Simulation summary

NbV₆W₂ (P3̄m1) / r²SCAN / shear modulus 75 GPa / Young's modulus 198 GPa
Mg3MnNi3Rh (R-3m) / r²SCAN / shear modulus 57 GPa / Young's modulus 146 GPa
SrMnO₂ (Cmc2₁) / r²SCAN / shear modulus 41 GPa / Young's modulus 107 GPa
MnFe₆In₃GaTiO₁₈ (P3) / r2SCAN+U / shear modulus 79 GPa / Young's modulus 208 GPa